First-principles data

1. BaMnO<sub>6</sub>W(11-20) (space group P312, No. 149), 10.2 Å film: LDA+U magnetic moment 0.33 μ_B/atom
2. Fe6SiGe2 (space group P-62m), (10-10) surface, 22.3 Å film: PBEsol magnetic moment 1.37 μ_B/atom
3. Cl<sub>4</sub>Gd<sub>2</sub>S(001) (space group C2/c, No. 15), 3.4 Å film: r²SCAN magnetic moment 2.00 μ_B/atom
4. Pt3Ni2Au (space group P4/mmm), (110) surface, 3.9 Å film: v2-sregTM magnetic moment 0.51 μ_B/atom
5. Cd4FeOSe4 (space group I-4): v2-sregTM magnetic moment 0.40 μ_B/atom
6. Cr<sub>3</sub>MoRh<sub>4</sub>(100) (space group I4/mmm, No. 139), 7.5 Å film: PBEsol (remark: not the ground state; doubtful: the run may have ended in a false, metastable or unconverged electronic or spin state) magnetic moment 0.33 μ_B/atom
7. Co<sub>4</sub>Fe(110) (space group I4/m, No. 87), 8.8 Å film: r²SCAN magnetic moment 2.11 μ_B/atom
8. Al<sub>2</sub>Co<sub>3</sub>Ti<sub>5</sub>(101) (space group P4/mmm, No. 123), 11.3 Å film: BEEF-vdW magnetic moment 0.23 μ_B/atom